Simulation summary

Formula; Space group; System; Theory; Remark; Result
Mg₂GeI₆; P-31m; at 300 K; r2SCAN+rVV10; -; "κL,a 2.1 W/(m K); κph ∥ b 2.1 W/(m K); c-axis phonon thermal conductivity kph 0.59 W/(m K)"
rhombohedral yttrium oxyfluoride; R-3m; at 600 K; DFT (r2SCAN); -; "lattice thermal conductivity 3.8 W/(m K); monoisotopic lattice thermal conductivity 3.8 W/(m K); lattice thermal conductivity κL for 100 nm grains 3.2 W/(m K); lattice thermal diffusivity (D_lat) 1.3 mm²/s; isochoric volumetric heat capacity 3.00 MJ/(m³ K); specific-heat-weighted anharmonic phonon linewidth in percent of frequency 5.8"
nickel orthotellurate; R3; at 600 K; r2SCAN+U; -; "κL,a 5.9 W/(m K); κph ∥ b 5.9 W/(m K); c-axis phonon thermal conductivity kph 5.8 W/(m K)"
CaBiO2Cl; P21/m; at 300 K; DFT (r2SCAN); -; "lattice thermal conductivity 3.1 W/(m K); monoisotopic lattice thermal conductivity 3.1 W/(m K); lattice thermal conductivity κL for 100 nm grains 2.3 W/(m K); lattice thermal diffusivity (D_lat) 1.7 mm²/s; isochoric volumetric heat capacity 1.80 MJ/(m³ K); specific-heat-weighted anharmonic phonon linewidth in percent of frequency 3.4"
NdZnPO; R-3m; at 300 K; DFT (r2SCAN); -; "κL,a 11 W/(m K); κph ∥ b 11 W/(m K); c-axis phonon thermal conductivity kph 6.2 W/(m K)"
Lu₂CAt₂; P-3m1; at 600 K; r2SCAN+rVV10; -; "κL,a 2.2 W/(m K); κph ∥ b 2.2 W/(m K); c-axis phonon thermal conductivity kph 0.42 W/(m K)"
LaAsP₄; P2₁/m; at 600 K; DFT (r2SCAN); -; "κL,a 1.4 W/(m K); κph ∥ b 2.7 W/(m K); c-axis phonon thermal conductivity kph 2.2 W/(m K)"
AgSiBO₄; I-4; at 300 K; DFT (r2SCAN); -; "lattice thermal conductivity 7.7 W/(m K); monoisotopic lattice thermal conductivity 7.8 W/(m K); lattice thermal conductivity κL for 100 nm grains 5.6 W/(m K); lattice thermal diffusivity (D_lat) 3.4 mm²/s; isochoric volumetric heat capacity 2.28 MJ/(m³ K); specific-heat-weighted anharmonic phonon linewidth in percent of frequency 1.8"
gadolinite (Y₂Be₂FeSi₂O₁₀); -; at 600 K; r2SCAN+U; -; "lattice thermal conductivity 3.5 W/(m K); monoisotopic lattice thermal conductivity 3.5 W/(m K); lattice thermal conductivity κL for 100 nm grains 3.0 W/(m K); lattice thermal diffusivity (D_lat) 1.0 mm²/s; isochoric volumetric heat capacity 3.48 MJ/(m³ K); specific-heat-weighted anharmonic phonon linewidth in percent of frequency 3.2"
LiFeSi₂O₆ pyroxene; P2₁/c; at 300 K; r2SCAN+U; -; "lattice thermal conductivity 4.7 W/(m K); monoisotopic lattice thermal conductivity 4.7 W/(m K); lattice thermal conductivity κL for 100 nm grains 3.8 W/(m K); lattice thermal diffusivity (D_lat) 1.8 mm²/s; isochoric volumetric heat capacity 2.63 MJ/(m³ K); specific-heat-weighted anharmonic phonon linewidth in percent of frequency 2.3"
Sr₃AlSb₃; Cmce; at 600 K; r2SCAN+rVV10; -; "lattice thermal conductivity 0.82 W/(m K); monoisotopic lattice thermal conductivity 0.82 W/(m K); lattice thermal conductivity κL for 100 nm grains 0.67 W/(m K); lattice thermal diffusivity (D_lat) 0.68 mm²/s; isochoric volumetric heat capacity 1.20 MJ/(m³ K); specific-heat-weighted anharmonic phonon linewidth in percent of frequency 3.2"
palladium dioxide; P6₃mc; at 300 K; r2SCAN+rVV10; -; "κL,a 300 W/(m K); κph ∥ b 300 W/(m K); c-axis phonon thermal conductivity kph 5.2 W/(m K)"
BaYCuCoO5; P4mm; at 600 K; r2SCAN+U; -; "κL,a 3.2 W/(m K); κph ∥ b 3.2 W/(m K); c-axis phonon thermal conductivity kph 1.4 W/(m K)"
NaHoS₂; R-3m; at 300 K; DFT (r2SCAN); -; "lattice thermal conductivity 4.3 W/(m K); monoisotopic lattice thermal conductivity 4.3 W/(m K); lattice thermal conductivity κL for 100 nm grains 3.1 W/(m K); lattice thermal diffusivity (D_lat) 2.5 mm²/s; isochoric volumetric heat capacity 1.73 MJ/(m³ K); specific-heat-weighted anharmonic phonon linewidth in percent of frequency 2.0"
PrNbO4; C2/c; at 600 K; DFT (r2SCAN); -; "lattice thermal conductivity 2.0 W/(m K); monoisotopic lattice thermal conductivity 2.0 W/(m K); lattice thermal conductivity κL for 100 nm grains 1.8 W/(m K); lattice thermal diffusivity (D_lat) 0.72 mm²/s; isochoric volumetric heat capacity 2.80 MJ/(m³ K); specific-heat-weighted anharmonic phonon linewidth in percent of frequency 6.3"
stannite-type CFTSe; -; at 300 K; DFT (r2SCAN); -; "κL,a 6.6 W/(m K); κph ∥ b 6.6 W/(m K); c-axis phonon thermal conductivity kph 6.2 W/(m K)"
CuGaF₆; R-3; at 600 K; DFT (r2SCAN); -; "κL,a 5.6 W/(m K); κph ∥ b 5.6 W/(m K); c-axis phonon thermal conductivity kph 8.1 W/(m K)"
Gd₂MoO₆; I4₁/acd; at 600 K; DFT (r2SCAN); -; "lattice thermal conductivity 1.8 W/(m K); monoisotopic lattice thermal conductivity 1.8 W/(m K); lattice thermal conductivity κL for 100 nm grains 1.7 W/(m K); lattice thermal diffusivity (D_lat) 0.63 mm²/s; isochoric volumetric heat capacity 2.87 MJ/(m³ K); specific-heat-weighted anharmonic phonon linewidth in percent of frequency 7.3"
YTiO₃F; C2/m; at 600 K; DFT (r2SCAN); -; "κL,a 2.3 W/(m K); κph ∥ b 3.5 W/(m K); c-axis phonon thermal conductivity kph 1.8 W/(m K)"
SrMnSeO₆; P312; at 300 K; r2SCAN+U; -; "κL,a 14 W/(m K); κph ∥ b 14 W/(m K); c-axis phonon thermal conductivity kph 6.5 W/(m K)"
Sr6GaRu2O12; C2/m; at 300 K; DFT (r2SCAN); "metallic, and in good metals electrons carry most of the heat; the lattice part leaves out scattering by electrons, so may be too high"; "κL,a 3.6 W/(m K); κph ∥ b 3.7 W/(m K); c-axis phonon thermal conductivity kph 3.8 W/(m K)"
ZnCoP2O7; P21/c; at 300 K; r2SCAN+U; -; "lattice thermal conductivity 3.1 W/(m K); monoisotopic lattice thermal conductivity 3.1 W/(m K); lattice thermal conductivity κL for 100 nm grains 2.4 W/(m K); lattice thermal diffusivity (D_lat) 1.2 mm²/s; isochoric volumetric heat capacity 2.49 MJ/(m³ K); specific-heat-weighted anharmonic phonon linewidth in percent of frequency 2.5"
Sr₂MgBi₂; Cmc2₁; at 600 K; r2SCAN+rVV10; -; "lattice thermal conductivity 0.77 W/(m K); monoisotopic lattice thermal conductivity 0.77 W/(m K); lattice thermal conductivity κL for 100 nm grains 0.61 W/(m K); lattice thermal diffusivity (D_lat) 0.66 mm²/s; isochoric volumetric heat capacity 1.17 MJ/(m³ K); specific-heat-weighted anharmonic phonon linewidth in percent of frequency 4.5"
YCrTiO5; Pbam; at 600 K; r2SCAN+U; -; "lattice thermal conductivity 3.0 W/(m K); monoisotopic lattice thermal conductivity 3.1 W/(m K); lattice thermal conductivity κL for 100 nm grains 2.7 W/(m K); lattice thermal diffusivity (D_lat) 0.91 mm²/s; isochoric volumetric heat capacity 3.35 MJ/(m³ K); specific-heat-weighted anharmonic phonon linewidth in percent of frequency 4.4"